[r2SCAN meta-GGA] Sc3GeS2(010) in No. 71: surface formation energy = 0.75 J/m²
[r2SCAN+rVV10] MoReON3H2 in Pm: crystallographic density Dx = 7.77 g/cm3, energy relative to competing phases = -38 meV per atom, cohesive energy (E_coh) = 5.19 eV/atom
[r2SCAN meta-GGA] YAu3 in No. 139: incompressibility = 112 GPa
[r2SCAN meta-GGA] Zr8C7Te2 in No. 164: crystallographic density Dx = 6.64 g/cm3, energy relative to competing phases = 44 meV per atom, cohesive energy (E_coh) = 7.05 eV/atom, DOS at EF = 0.21 per eV per atom
[r2SCAN meta-GGA] Nb3Os2Ir3 in No. 86: incompressibility = 298 GPa
[r2SCAN meta-GGA] ThNiGe in No. 129: formation energy per atom = -0.69 eV/atom
[a learned potential, on slabs that it relaxed and DFT didn't] NaYAg2 in No. 129: ⟨γ⟩_Wulff (MLIP-relaxed slabs, not DFT-relaxed) = 0.46 J/m², percentage area of the dominant form in the equilibrium habit, from slabs optimised with a machine-learned interatomic potential and not DFT = 66 %, Wulff shape flatness (MLIP-relaxed slabs, no DFT relaxation) = 3.91, elongation of the equilibrium crystal shape from slabs relaxed with a machine-learned potential rather than DFT = 1, ECS sphericity from MLFF-relaxed slabs without DFT relaxation = 0.68
[r2SCAN meta-GGA] NiMn3Mo2N6 in No. 164: highest magnetic moment on any atom = 3.28 μB, μ_0M_s = 0.00 T, abs(P(EF)) = 0.00 %, min(E_non-FM) − EFM = -130 meV per magnetic atom
[r2SCAN meta-GGA] LiCa2Mg2AlN4 in No. 12: formation energy per atom = -1.07 eV/atom
[G0W0 with spin-orbit coupling] Ca3Be2As2S2 in R-3m: calculated energy band gap = 2.03 eV
[HSE06 hybrid DFT] Mg5Zn2O7 in No. 12: formation energy per atom = -2.40 eV/atom
[r2SCAN meta-GGA] CsCl-type HfNi: crystallographic density Dx = 12.55 g/cm3, energy relative to competing phases = 116 meV per atom, cohesive energy (E_coh) = 5.93 eV/atom, DOS at EF = 0.79 per eV per atom
[r2SCAN+rVV10] NbPt7B in No. 124: elastic shear modulus = 37 GPa, Young's modulus E = 107 GPa
[r2SCAN meta-GGA] Ta5Cr2C5 in No. 139: calculated energy band gap = 0.00 eV
[r2SCAN meta-GGA] Al2Se3(10-10) in No. 169: surface formation energy = 0.43 J/m²
[r2SCAN+rVV10] Be6BPO4N4 in No. 111: magnetization M = 0.00 μB/atom
[r2SCAN+rVV10] Cs2Sr3Ti4O11F2 in Amm2, (110) surface (remark: perhaps lowered by a distortion): surface formation energy = 1.08 J/m²
[r2SCAN+rVV10] K2Ca4AuSnSb2 in No. 139: formation energy per atom = -0.86 eV/atom
[r2SCAN meta-GGA] Ba2Sr2NiFeMo2O12 in No. 166: calculated energy band gap = 0.00 eV
[r2SCAN+U+rVV10] Ni(NO3)2 in No. 148: elastic shear modulus = 8 GPa, Young's modulus E = 22 GPa
[HSE06 hybrid DFT] CaAl2O4 in No. 11: calculated minimum direct band gap = 6.91 eV
[HSE06+D3] WBS4 in P21: formation energy per atom = -0.64 eV/atom
[r2SCAN meta-GGA] Zn5Ga16Sn3SbAs23 in P1, (01-2) surface: surface formation energy = 0.78 J/m²
[HSE06 hybrid DFT] LiZn2InTe4 in No. 17: calculated energy band gap = 1.89 eV
[the study of doping limits (r2SCAN+rVV10, against HSE06's band edges)] Li2BaGeTe4 in No. 121: p-type pinning energy relative to the VBM = -0.05 eV, EC − EF at the n-type doping limit = -0.25 eV
[vdW-DF-cx] SiTe2 in No. 164: volume = 26.8 Å³ per atom
[the study of adsorption in BEEF-vdW (on RPBE's structures)] RuIr3Zn12(0001) in No. 187: BEEF-vdW ensemble uncertainty in the C adsorption energy = 0.28 eV, BEEF-vdW ensemble standard deviation of the CH3 adsorption energy = 0.12 eV, BEEF-vdW error estimate for the adsorption energy of C relative to that of CH3 = 0.27 eV
[r2SCAN meta-GGA] NaRhO3 in No. 148: highest magnetic moment on any atom = 0.78 μB, μ_0M_s = 0.00 T, min(E_non-FM) − EFM = -15 meV per magnetic atom
[r2SCAN+rVV10] MgGeN2 in No. 122: elastic shear modulus = 86 GPa, Young's modulus E = 220 GPa
[r2SCAN meta-GGA] Pd6AuAl(102) in No. 141 (remark: on (102), nearest to Al and Pd): r2SCAN H2O* dissociation barrier = 0.39 eV, final-state energy for H2O dissociation onto adjacent sites (r2SCAN) = -0.86 eV, r2SCAN saddle-point energy for H2O dissociation = -0.08 eV
[r2SCAN+rVV10] CsTh3N4 in R-3m: elastic shear modulus = 45 GPa, Young's modulus E = 118 GPa
[r2SCAN+rVV10] OsSbS in No. 43: magnetization M = 0.00 μB/atom